Within r²SCAN, an orthorhombic CdSSeZn(100) slab (space group Pmn2₁) (6.1 Å film) is found to have a γ_surf of 0.42 J m⁻².
Within r²SCAN, a neutral Ir vacancy defect in tetragonal CrIr₂Rh (space group I4/mmm) (32-atom cell) is found to have a density of electronic states g(E) within roughly 0.4 eV on either side of the Fermi level of 1.007 states/eV per atom, a spin polarisation near the Fermi level of 6.32 %, a total spin magnetic moment of the cell of 14.81 μB and a largest atomic spin magnetic moment of 2.584 μB.
Within r2SCAN+D3(BJ), an orthorhombic AuNb(100) slab (space group Cmme) (7.2 Å film) is found to have a γ_surf of 2.26 J m⁻².
Within MACE-MPA-0 (machine-learned potential), a trigonal CuScSe₂(11-20) slab (space group P3m1) (15.5 Å film) is found to have a γ_surf of 0.50 J m⁻².
Within PBEsol, orthorhombic Co₄Ge₂HfSi₂Ta₂ (space group Immm) is found to have a density of electronic states g(E) within roughly 0.4 eV on either side of the Fermi level of 0.551 states/eV per atom and a ΔH_mix relative to Ta₃Co₄Ge₂Si₂ (Immm) and Hf₃Co₄Ge₂Si₂ (Immm) of -23.06 meV per atom.
Within DD-RSH-CAM, orthorhombic CdHgMg₂Te₄ (space group Amm2) is found to have a calculated largest gap near E_F of 1.940 eV and a calculated E_gap (HOMO-LUMO) of 1.940 eV.
Within BLYP, a monoclinic Pd₈Pt₂Rh(001) slab (space group C2/m) (5.9 Å film) is found to have a calculated energy band gap of 0.00 eV.
A neutral Ge-on-Sc antisite defect in orthorhombic Ge₃Sc (space group Cmcm) (32-atom cell, Ge-rich) was studied in PBEsol, where its formation energy equals 1.77 eV.
monoclinic Fe₂HfSe₄Ti₅Zr₆ (space group Cm) was studied in r²SCAN, where its calculated density equals 7.235 g/cm3, its average nearest-neighbor distance equals 2.615 Å, its lattice parameter a equals 7.328 Å, its length of lattice vector b equals 12.67 Å, its unit cell dimension c equals 6.888 Å and its angle β between the conventional lattice vectors a and c equals 90.13 °.
Within r²SCAN, a tetragonal Mo₃N₄Ta₂W(110) slab (space group P4mm) (8.5 Å film) is found to have a density of electronic states g(E) within roughly 0.2 eV on either side of the Fermi level of 0.380 states/eV per atom.
Within HSE06+D3(BJ), Nb2VS6 (space group P-31m) (remark: doubtful: it includes the strain energy of another functional's geometry) is found to have an E_form of -1.20 eV per atom.
a hexagonal B₄RuW(11-20) slab (space group P-6m2) (8.7 Å film) was studied in PBEsol, where its work function Φ equals 4.84 eV.
a cubic GaIrRuV(110) slab (space group F-43m) (6.4 Å film) was studied in MACE-MPA-0 (machine-learned potential), where its γ_surf equals 1.82 J m⁻².
Within HSE06, a trigonal Al₅Co(10-10) slab (space group P-3m1) (4.9 Å film) (remark: doubtful) is found to have a net magnetic moment μ of 0.29 Bohr magnetons per atom.
orthorhombic HgLa₄Mg₂Sn (space group Pmmm) was studied in HSE06, where its E_form equals -0.47 eV per atom.
orthorhombic Al₅Ru₆W (space group Cmmm) was studied in MACE-MPA-0 (machine-learned potential), where its average volume per atom equals 13.9 Å3/atom.